Calculated properties

1. cubic Al1 Ru1 (Pm-3m), F in an interstitial position, lowest-energy site, F coordinated by 2 Al and 2 Ru, relative to gas-phase F2: RPBE on rescaled r2SCAN geometries (remark: not checked against measurements) dissolution energy neglecting zero-point vibrations 1.35 eV, ZPE-corrected solution energy (ZPE from r2SCAN) 1.38 eV
2. low-density a-SiO2, one Ar atom, lowest-energy site in one cell, centered 3.35 Å from the nearest atom of the pristine glass, shortest contact Ar–O 3.36 Å: r2SCAN on r2SCAN+rVV10 geometries (remark: not checked against measurements; the glass is a bond-switching model) E_sol (vs. free gas, < 0 if bound) -0.07 eV
3. tetragonal Al1 N2 Ti1 (I41/amd), substitutional Li impurity at the Ti site, ordered phase of the alloy: DFT-r2SCAN (remark: not checked against measurements) heat of solution of lithium (references: bulk Li and bulk Ti) 0.77 eV
4. added Cu atom in a-Zn2SiO4, charge state q = +2, electron chemical potential at midgap, average over the cells' most stable sites: PBEsol on r2SCAN geometries (remark: not checked against measurements; a learned potential made the glass) E_sol (ref. bulk Cu) 0.68 eV, incorporation energy relative to an isolated Cu atom -3.39 eV
5. hydrogenated amorphous carbon (a-C:H) with 36% H (modelled as C96H54), one Xe atom, at one cell's lowest site, centred 2.33 Å from the nearest atom of the undisturbed glass, closest contact Xe to H 2.45 Å: PBE0-D3(BJ) on r2SCAN+rVV10 geometries (remark: not checked against measurements; the glass is a bond-switching model) E_sol (vs. free gas, < 0 if bound) 1.04 eV
6. tetragonal Al2 Cu1 (I4/mcm), substitutional W impurity at the Cu site, Δμi ≤ 0 and vacancy E_f ≥ 0 as the only bounds on the rich limits, no limits from other compounds: RPBE on r2SCAN geometries (remark: not checked against measurements) heat of solution of bulk tungsten at the Cu-rich limit 1.62 eV, heat of solution of bulk tungsten at the Al-rich limit 1.17 eV
7. cubic C1 Ta1 (Fm-3m), substitutional Mn impurity at the C site, Δμi ≤ 0 and vacancy E_f ≥ 0 as the only bounds on the rich limits, no limits from other compounds: optB86b-vdW on r2SCAN geometries (remark: not checked against measurements) heat of solution of bulk manganese at the Ta-rich limit 4.19 eV, heat of solution of bulk manganese at the C-rich limit 4.78 eV
8. tetragonal N1 Ti2 (P42/mnm), substitutional Sn impurity at the N site: PBEsol on r2SCAN geometries (remark: not checked against measurements) solution energy of Sn relative to bulk Sn and N2 9.73 eV
9. interstitial Y atom in amorphous hydrogenated silicon nitride, a-SiN:H, containing 20 at.% H, charge state q = +2, electron chemical potential at midgap, average over the cells' most stable sites: DD-PBE0 on r2SCAN geometries (remark: not checked against measurements; the glass is a bond-switching model; charge or spin leaves the guest in some cells) incorporation energy relative to an isolated Y atom -4.28 eV
10. hexagonal Ru (P63/mmc), N in an interstitial position, lowest-energy site, N coordinated by 6 Ru, relative to gas-phase N2: DFT-r2SCAN (remark: this method missed its lab check on heats of solution) dissolution energy neglecting zero-point vibrations 1.83 eV, ZPE-corrected solution energy 1.84 eV
11. a-SiCN:H (21 at.% H, Si46N32C26H28), one NO molecule, lowest-energy site in one cell, centered 2.41 Å from the nearest atom of the pristine glass, shortest contact N–H 2.19 Å: r2SCAN on r2SCAN+rVV10 geometries (remark: not checked against measurements; the glass is a bond-switching model; the search can miss sites where the gas takes an electron or reacts; for the intact gas, which may also react with the glass) E_sol (vs. free gas, < 0 if bound) -0.12 eV
12. hexagonal B2 Hf1 (P6/mmm), Cu in an interstitial position: RPBE on r2SCAN geometries (remark: not checked against measurements; may not be converged with the cell's size; it pushes an atom of B off its site) dissolution energy of Cu, referenced to bulk Cu 7.08 eV
13. an extra Cu atom in amorphous As2Se3, charge +1, Fermi level at mid-gap, mean over cells' lowest sites: DFT-r2SCAN (remark: not checked against measurements; a learned potential made the glass; the guest binds to a flaw of the glass in some cells) E_sol (ref. bulk Cu) 0.00 eV, incorporation energy relative to an isolated Cu atom -3.90 eV
14. added Zn atom in a-Ti42C17N41, largest-void insertion with ionic relaxation, mean of the per-site values: PBEsol on r2SCAN geometries (remark: not checked against measurements; a learned potential made the glass) E_sol (ref. bulk Zn) 0.29 eV
15. added Na atom in a-Ta36Si14N50, largest-void insertion with ionic relaxation, mean of the per-site values: DFT-r2SCAN (remark: not checked against measurements; a learned potential made the glass; the glass settled further at some sites) E_sol (ref. bulk Na) -0.20 eV
16. single In impurity in porous organosilicate glass (SiCOH) with methyl groups numbering two-thirds of the Si atoms, charge state q = +2, electron chemical potential at midgap, average over the cells' most stable sites: HSE06 on r2SCAN geometries (remark: not checked against measurements; the glass is a bond-switching model) incorporation energy relative to an isolated In atom 1.95 eV
17. tetragonal Si2 W1 (I4/mmm), substitutional Al impurity at the Si site, Δμi ≤ 0 and vacancy E_f ≥ 0 as the only bounds on the rich limits, no limits from other compounds: DFT-r2SCAN (remark: not checked against measurements; may not be converged with the cell's size) heat of solution of bulk aluminum at the W-rich limit -0.59 eV, heat of solution of bulk aluminum at the Si-rich limit -0.12 eV
18. added Na atom in a-Ru37Ta37N26, largest-void insertion with ionic relaxation, mean of the per-site values: PBEsol on r2SCAN geometries (remark: not checked against measurements; a learned potential made the glass) E_sol (ref. bulk Na) 1.44 eV
19. added Cu atom in a-HfAl2O5, charge state q = +2, electron chemical potential at midgap, average over the cells' most stable sites: DD-PBE0 on r2SCAN geometries (remark: not checked against measurements; a learned potential made the glass; the glass settled further in some cells) incorporation energy relative to an isolated Cu atom -2.06 eV
20. cubic Ni (Fm-3m), C–vacancy complex, ferromagnetic, C coordinated by 6 Ni, including the vacancy formation energy, C referenced to diamond: r2SCAN on rescaled RPBE geometries (remark: not checked against measurements; this functional tends to overestimate metals' moments) dissolution energy neglecting zero-point vibrations 2.44 eV
21. amorphous-phase Si2N2O, one Ar atom, lowest-energy site in one cell, centered 2.65 Å from the nearest atom of the pristine glass, shortest contact Ar–N 2.79 Å: r2SCAN+rVV10 (remark: not checked against measurements; a learned potential made the glass; bonds of the glass change; counted from a lower form of the glass) E_sol (vs. free gas, < 0 if bound) 0.27 eV, ZPE correction to E_sol 0.03 eV
22. TiSi2 (Fddd), Mg on Si's site, rich limits set by the pure elements or spontaneous vacancies, ignoring other compounds: optB86b-vdW on r2SCAN geometries (remark: not checked against measurements) heat of solution of bulk magnesium at the Ti-rich limit 0.74 eV, heat of solution of bulk magnesium at the Si-rich limit 1.56 eV
23. added Ga atom in a-W2N, largest-void insertion with ionic relaxation, mean of the per-site values: DFT-r2SCAN (remark: not checked against measurements; a learned potential made the glass; the glass settled further at some sites) E_sol (ref. bulk Ga) 0.30 eV
24. cubic Ta (Im-3m), C–vacancy complex, C coordinated by 6 Ta, vacancy formation energy included, C referenced to diamond: PBEsol on rescaled r2SCAN geometries (remark: not checked against measurements) dissolution energy neglecting zero-point vibrations 1.82 eV